Calculated properties

Compound & Space group & Method & Remark & Result \\
\hline
tetragonal CCr$_2$NNb$_2$ & P4mm, tetragonal & GGA-PBEsol & without LO-TO splitting & maximum zone-center phonon frequency (no LO-TO splitting) 645 cm^-1 \\
cubic HfNi$_4$Y & F$\bar{4}$3m, cubic & GGA-PBE & - & calculated bandgap energy 0.00 eV \\